Simulation summary

diamond cubic elemental silicon, Sn_Si–Se_Si, charge +1, spin 1/2, about C3v symmetry, nucleus: Se with 3 Si at 2.51 Å and 1 Sn at 2.71 Å, part of the defect, 2.51 Å from the atom with the most spin
functional: PBEsol on HSE06 geometries
remark: probably depends on the cell's size; the isotropic part lacks core polarization; in a test radical the isotropic part was over 25% off the all-electron value
Fermi contact hyperfine parameter a of ⁷⁷Se: 1295 MHz
axial part b of the ⁷⁷Se hyperfine interaction (A∥ = a_iso + 2b): 2.76 MHz

m-hafnium(IV) oxide, Se_O, charge +3, spin 1/2, on the O site with 3 Hf at a mean 2.08 Å, about C1 symmetry, nucleus: Se with 2 O at 1.93 to 1.98 Å and 3 Hf at 2.55 to 2.83 Å, part of the defect and with the most spin
functional: DD-PBE0 on HSE06 geometries
remark: this charge is never the stable one; the isotropic part lacks core polarization
Fermi contact hyperfine parameter a of ⁷⁷Se: 1124 MHz
axial part b of the ⁷⁷Se hyperfine interaction (A∥ = a_iso + 2b): 266 MHz